We ran BEEF-vdW on rev-vdW-DF2 geometries on an ordered monolayer of the sulfonic acid C8H18O3S (R-SO3H → RSO3* + ½ H2, R = octyl) on bare Ru(0001) (3.97 molecules per nm², 1 per cell) (remark: this kind of calculation missed its lab check; such changes were mostly too negative) and found that its coating-induced work function change is -2.67 eV.

We ran optB88-vdW on rev-vdW-DF2 geometries on an ordered monolayer of the phosphonic acid C8H19O3P (R-PO(OH)2 → RPO3H* + H*, R = octyl, H* on a surface anion) on pristine (101) face of TiO₂ in the anatase structure (coverage 5.17 molecules nm⁻², 2 per surface cell) (remark: this kind of calculation missed its lab check; such changes were mostly too negative; protons moved, so the layer isn't quite the equation's product) and found that its coating-induced vacuum level shift without band bending is -1.45 eV.

We ran BEEF-vdW on rev-vdW-DF2 geometries on an ordered monolayer of the phosphonic acid C2H7O3P (R-PO(OH)2 → RPO3H* + ½ H2, R = ethyl) on unmodified TiN (100) surface (coverage 4.48 molecules nm⁻², 2 per surface cell) (remark: this kind of calculation missed its lab check; such changes were mostly too negative) and found that its coating-induced work function change is 0.53 eV.

We ran rev-vdW-DF2 on an ordered monolayer of the alkyne C10H18 (R-C≡CH → RCC* + ½ H2, R = octyl) on bare Au(111) (4.58 molecules per nm², 1 per cell) (remark: this kind of calculation missed its lab check; such changes were mostly too negative; without the herringbone reconstruction) and found that its coating-induced work function change is -2.19 eV.

When an ordered monolayer of the silanetriol C11H26O4Si (O-H* + R-Si(OH)3 → O-Si(OH)2R* + H2O, R = 11-hydroxyundecyl) on hydroxylated α-Al2O3(0001), with 15.3 bridging OH per nm² (3.41 molecules per nm², 2 per cell) is calculated with optB88-vdW on rev-vdW-DF2 geometries (remark: this kind of calculation missed its lab check; such changes were mostly too negative; the silanes aren't cross-linked), the coating-induced vacuum level shift without band bending is 1.79 eV.

We ran optB88-vdW on rev-vdW-DF2 geometries on an ordered monolayer of the thiol C6H6S (R-SH → RS* + H*, R = phenyl, H* on a surface anion) on (001) face of bare monoclinic HfO₂ (coverage 3.79 molecules nm⁻², 2 per surface cell) (remark: this kind of calculation missed its lab check; such changes were mostly too negative) and found that its coating-induced vacuum level shift without band bending is -1.30 eV.

When an ordered monolayer of the alkene C8H8 (Si-H* + R-CH=CH2 → Si-CH2CH2R*, R = phenyl) on Si(111), with one H on each top Si atom (5.21 molecules per nm², 2 per cell) is calculated with BEEF-vdW on rev-vdW-DF2 geometries (remark: this kind of calculation missed its lab check; such changes were mostly too negative), the coating-induced vacuum level shift without band bending is -0.73 eV.

When an ordered monolayer of the phosphonic acid C12H11O3P (R-PO(OH)2 → RPO3H* + ½ H2, R = biphenyl-4-yl) on clean tungsten (110) surface (coverage 4.04 molecules nm⁻², 2 per surface cell) is calculated with BEEF-vdW on rev-vdW-DF2 geometries (remark: this kind of calculation missed its lab check; such changes were mostly too negative), the coating-induced work function change is -2.69 eV.

We ran r²SCAN+rVV10 on rev-vdW-DF2 geometries on an ordered monolayer of the phosphonic acid C6H6F9O3P (R-PO(OH)2 → RPO3H* + ½ H2, R = 1H,1H,2H,2H-perfluorohexyl) on clean molybdenum (110) surface (coverage 2.86 molecules nm⁻², 1 per surface cell) (remark: this kind of calculation missed its lab check; such changes were mostly too negative) and found that its coating-induced work function change is -0.84 eV.

When an ordered monolayer of the carboxylic acid C9H18O2 (R-COOH → RCOO* + ½ H2, R = octyl) on clean cobalt (0001) surface (coverage 5.44 molecules nm⁻², 2 per surface cell) is calculated with rev-vdW-DF2 (remark: this kind of calculation missed its lab check; such changes were mostly too negative), the coating-induced work function change is -1.62 eV.

When an ordered monolayer of the alcohol C4H10O (R-OH → RO* + ½ H2, R = butyl) on clean copper (111) surface (coverage 4.55 molecules nm⁻², 1 per surface cell) is calculated with BEEF-vdW on rev-vdW-DF2 geometries (remark: this kind of calculation missed its lab check; such changes were mostly too negative), the coating-induced work function change is -1.50 eV.

When an ordered monolayer of the alcohol C18H38O (R-OH → RO* + H*, R = octadecyl, H* on a surface anion) on (1̄11) face of bare monoclinic ZrO₂ (coverage 2.25 molecules nm⁻², 1 per surface cell) is calculated with r²SCAN+rVV10 on rev-vdW-DF2 geometries (remark: this kind of calculation missed its lab check; such changes were mostly too negative), the coating-induced vacuum level shift without band bending is -0.49 eV.

We ran rev-vdW-DF2 on an ordered monolayer of the phosphonic acid C6H7O3P (R-PO(OH)2 → RPO3H* + ½ H2, R = phenyl) on bare Ta(110) (4.35 molecules per nm², 2 per cell) (remark: this kind of calculation missed its lab check; such changes were mostly too negative) and found that its coating-induced work function change is -2.79 eV.

When an ordered monolayer of the silanetriol C4H12O3Si (O-H* + R-Si(OH)3 → O-Si(OH)2R* + H2O, R = butyl) on silanol-terminated alpha-quartz SiO₂(0001) (9.7 OH nm⁻², all geminal) (coverage 4.87 molecules nm⁻², 1 per surface cell) is calculated with optB88-vdW on rev-vdW-DF2 geometries (remark: this kind of calculation missed its lab check; such changes were mostly too negative; the silanes aren't cross-linked; includes a rearrangement of the surface), the coating-induced vacuum level shift without band bending is -1.43 eV.

We ran BEEF-vdW on rev-vdW-DF2 geometries on an ordered monolayer of the alcohol C10H5F17O (R-OH → RO* + H*, R = 1H,1H,2H,2H-perfluorodecyl, H* on a surface anion) on (001) face of bare monoclinic WO₃ (coverage 1.84 molecules nm⁻², 1 per surface cell) (remark: this kind of calculation missed its lab check; such changes were mostly too negative; protons moved, so the layer isn't quite the equation's product) and found that its coating-induced vacuum level shift without band bending is -0.41 eV.